| Compound | Symmetry | Theory | Remark | Result |
|---|---|---|---|---|
| SrCu3O4 | Cmmm | r2SCAN meta-GGA | doubtful | net moment 0.12 μB per atom |
| CuYMgP₂ | P3m1 | PET-OMat-S (machine-learned potential) | - | elastic constant C44 38.27 GPa; Poisson's ratio (Hill average) 0.251; longitudinal speed of sound in a polycrystal 5.390 km/s; transverse speed of sound in a polycrystal 3.107 km/s; elastic Debye temperature 384.4 K |